Compound; Space group; Functional; Optical reflectivity R at 450 nm [%]; Optical reflectivity R at 550 nm [%]; Optical reflectivity R at 633 nm [%]; Optical reflectivity R at 650 nm [%]
Pd3Cu2Zn; P-3m1; DFT (r2SCAN); 55; 62; 65; 65
ordered Ta0.5Nb0.5Rh; P4/mmm; DFT (r2SCAN); 60; 63; 57; 56
BaSrCu2Sb2; P-3m1; r2SCAN+rVV10; 43; 49; 48; 48
RuRh2Au; P4/mmm; DFT (r2SCAN); 71; 76; 78; 79
Hf4CN3; R-3m; DFT (r2SCAN); 31; 83; 92; 92
Y6AsP3Se2; C2/m; DFT (r2SCAN); 31; 25; 23; 22
Sr2Ir; Fm-3m; DFT (r2SCAN); 40; 32; 49; 52
Ti2NiP; P21/m; DFT (r2SCAN); 50; 49; 48; 48
RhBi3; Pnma; r2SCAN+rVV10; 55; 57; 57; 57
BaAg2SnTe4; I222; r2SCAN+rVV10; 32; 37; 33; 33
PtAl3; P2_1/m; DFT (r2SCAN); 59; 57; 61; 61
Sr2PtGa3; P63/mmc; DFT (r2SCAN); 49; 46; 53; 54
YAu7Zn5; Imm2; DFT (r2SCAN); 65; 71; 73; 74
PtInSi; P4/nmm; DFT (r2SCAN); 45; 44; 50; 54
TiMnGe; P-62m; DFT (r2SCAN); 48; 48; 58; 57
HfCuSi; P4/nmm; DFT (r2SCAN); 44; 45; 45; 44
B2 VFe; -; DFT (r2SCAN); 52; 46; 47; 48
Pd2Zn5; P4/mbm; DFT (r2SCAN); 50; 54; 68; 70
MoPd2Si3; Pmc2_1; DFT (r2SCAN); 45; 46; 46; 46
La2Rh4GaSi3; P-4m2; DFT (r2SCAN); 44; 45; 52; 53
Sr2NiGa3Ge4; P-4m2; DFT (r2SCAN); 47; 51; 57; 59
SrCa2LaSe4; P2/m; r2SCAN+rVV10; 15; 11; 7; 7
FeZn2; Cmcm; DFT (r2SCAN); 51; 55; 57; 58
Mg4Ag3Au; R-3m; DFT (r2SCAN); 84; 81; 72; 71